{"formula": "trigonal BrPPt", "sg": "P3m1", "case": "2D sheet, 3 layers thick", "xc": "PBE+D3(BJ)", "remark": "doubtful", "electron affinity χ [eV]": 4.7}
{"formula": "rutile (titanium(IV) oxide)", "case": "(100) facet, d_slab = 13.9 Å", "xc": "hybrid DFT (HSE06)", "electron affinity χ [eV]": 4.9, "expt.": "TiO2 (rutile, P42/mnm): electron affinity 3.9 eV (approximate)"}
{"formula": "RbAgHfTe3", "sg": "P21/m", "case": "(010) surface, 4.2 Å film", "xc": "DFT (PBEsol)", "electron affinity χ [eV]": 3.8}
{"formula": "monoclinic SeTe2", "sg": "C2", "case": "(100) facet, d_slab = 7.2 Å", "xc": "LDA+SOC", "electron affinity χ [eV]": 4.3}
{"formula": "Cu2WP2Cl2", "case": "neutral P vacancy in a sheet, 28-atom cell", "xc": "DFT (r2SCAN)", "remark": "doubtful", "electron affinity χ [eV]": 4.0}
{"formula": "monoclinic ordered Hf0.5Zr0.5O2", "sg": "Pc", "case": "(010) facet, d_slab = 5.2 Å", "xc": "revTPSS", "electron affinity χ [eV]": 3.1}
{"formula": "HfSSe", "case": "2D sheet", "xc": "hybrid DFT (HSE06)", "remark": "doubtful", "electron affinity χ [eV]": 4.8}
{"formula": "monoclinic AlGaInN3", "sg": "Cm", "case": "(010) facet, d_slab = 9.7 Å", "xc": "HSE06@PBE", "electron affinity χ [eV]": 4.0}
{"formula": "rhombohedral ordered In0.5Al0.5N", "sg": "R3m", "case": "(11-20) facet, d_slab = 6.6 Å", "xc": "DFT (PBEsol)", "electron affinity χ [eV]": 4.3}
{"formula": "rhombohedral ordered InAs0.4Sb0.6", "sg": "R3m", "case": "(11-20) facet, d_slab = 6.7 Å", "xc": "hybrid DFT (HSE06)", "electron affinity χ [eV]": 4.2}
{"formula": "Ge4H", "case": "2D sheet", "xc": "DFT (PBEsol)", "electron affinity χ [eV]": 4.0}
{"formula": "Pb2SSe", "sg": "R-3m", "case": "(11-20) surface, 8.5 Å film", "xc": "DFT (r2SCAN)", "electron affinity χ [eV]": 3.4}